{"compound": "GeO3Sn", "space_group": "No. 38", "method": "PBE+U", "mean electron mass [electron masses]": 0.36}
{"compound": "CInNTi", "space_group": "No. 123", "method": "SevenNet-0 (machine-learned potential)", "remark": "doubtful: it relaxed to a cell whose proportions differ from the given one's by over 8%", "bulk modulus [GPa]": 211}
{"compound": "SnTe4Zr", "system": "two-dimensional (2D) nanosheet, isotropic in-plane strain of +3%", "method": "DFT (PBE)", "density of states within about 0.2 eV of the Fermi level [states/eV per atom]": 0.402, "energy relative to the unstrained cell [meV/atom]": 12.47, "mean in-plane stress, positive in tension [N/m]": 1.364}
{"compound": "FeNiSi2", "space_group": "No. 4", "system": "+3% [100] uniaxial strain, lateral dimensions fixed", "method": "DFT (PBE)", "energy relative to the unstrained cell [meV/atom]": 9.841, "uniaxial stress, positive in tension [GPa]": 9.176}
{"compound": "GeO4Sn", "space_group": "No. 65", "system": "uniaxially strained by +0.75% along [010]", "method": "PET-MAD-S 1.6 (machine-learned potential)", "energy relative to the unstrained cell [meV/atom]": 0.786, "uniaxial stress, positive in tension [GPa]": 3.136}
{"compound": "Ge5Sb8Si", "space_group": "No. 6", "method": "PET-OMat-S (machine-learned potential)", "lowest optical phonon at the zone centre (negative if imaginary) [cm⁻¹]": -52.15}
{"compound": "Ga5InP6", "space_group": "No. 8", "system": "+3% isotropic strain within the (001) plane", "method": "DFT (PBE)", "lowest optical phonon at the zone centre (negative if imaginary) [cm⁻¹]": 62.21}
{"compound": "O5TaV", "space_group": "No. 11", "method": "GLLB-SC", "computed band gap [eV]": 3.02}
{"compound": "Rb6PAs", "space_group": "P-6m2", "method": "PET-OMat-S (machine-learned potential)", "lowest optical phonon at the zone centre (negative if imaginary) [cm⁻¹]": 35.81}
{"compound": "GeSi4Sn3", "space_group": "No. 3", "method": "revPBE", "density of states within about 0.2 eV of the Fermi level [states/eV per atom]": 0.021}
{"compound": "Mg3Se4Zn", "space_group": "No. 221", "method": "PBE+D3(BJ)", "remark": "doubtful", "density of states within about 0.2 eV of the Fermi level [states/eV per atom]": 0.053}
{"compound": "HfTaV4N6", "space_group": "P3m1", "system": "-2.4% biaxial strain in the (10-10) plane", "method": "SevenNet-0 (machine-learned potential)", "volume [Å³ per atom]": 9.5}